{"formula": "Ru(dmbd)(CO)2 adsorbed on Ru(10-11)", "case": "dmbd: 2,3-dimethylbutadiene", "xc": "rev-vdW-DF2", "minimum Ru(ads)-Ru(surf) bond distance [Å]": 2.66, "d_min(C–Ru), adsorbate C to surface Ru [Å]": 2.03, "d_min(O–Ru), adsorbate O to surface Ru [Å]": 2.18, "d_max(Ru-C) within the adsorbate [Å]": 2.26, "maximum C-C bond length within the adsorbate [Å]": 1.50, "d_max(C-O) within the adsorbate [Å]": 1.31}